Simulation summary

We ran r²SCAN on La2RhSi3 (Fmmm) and found that its first-neighbor distance r(Si–Si) is 2.39 Å, its shortest Rh–Si distance is 2.40 Å, its shortest La–Rh distance is 3.23 Å and its shortest La–Si distance is 3.24 Å. When HoNi4Cd (F-43m) is calculated with r²SCAN, the average Ho Bader charge is 1.51 e, the average Ni Bader charge is -0.40 e and the average Cd Bader charge is 0.09 e. When Y2Pa2Se7 (Imm2) is calculated with r²SCAN, the Y 4d PDOS per atom integrated over occupied states is 1.8, the Pa 6d PDOS per atom integrated over occupied states is 2.5, the Pa 5f PDOS per atom integrated over occupied states is 1.8, the centre of gravity of the occupied Pa 5f states with respect to the top of the valence band is -1.29 eV, the Se 4p PDOS per atom integrated over occupied states is 4.5 and the centre of gravity of the occupied Se 4p states with respect to the top of the valence band is -3.29 eV. When C12H9BrO (Cc) is calculated with r2SCAN+rVV10, the EFG Vzz (O) is 17.6 ×10²¹ V/m², the EFG asymmetry (O) is 0.63, the size of the O NMR quadrupolar coupling CQ is 10.9 MHz, the maximum oxygen nuclear quadrupole resonance (NQR) frequency is 3.06 MHz, the EFG Vzz (Br) is 73.9 ×10²¹ V/m² and the EFG asymmetry (Br) is 0.09. When KPb2Br5 (I4/mcm) is calculated with r2SCAN+rVV10, the K 3p PDOS per atom integrated over occupied states is 6.0, the centre of gravity of the occupied K 3p states with respect to the top of the valence band is -12.23 eV, the Pb 6s PDOS per atom integrated over occupied states is 2.0, the centre of gravity of the occupied Pb 6s states with respect to the top of the valence band is -6.39 eV, the Pb 6p PDOS per atom integrated over occupied states is 1.4 and the Br 4p PDOS per atom integrated over occupied states is 5.5. When MgCdTeSe (R3m) is calculated with r2SCAN+rVV10 shifted to the HSE06 gap, the long-wavelength refractive index is 2.40, the ion-clamped dielectric constant is 5.77, the 589 nm refractive index is 2.61, the optical birefringence (λ → ∞) is 0.002, the birefringence value (Δn) at λ = 589 nm is 0.005 and the direct absorption edge (α = 1 μm⁻¹) is 1.93 eV. When Sr2Ag3In2 (Cmcm) is calculated with r²SCAN, the density of states at the Fermi level is 0.40 per eV per atom. When Sr2MgAg4Al3 (P-4m2) is calculated with r²SCAN, the ε″ (interband, 3 eV) is 4.0 and the ε″ (interband, 5 eV) is 3.6.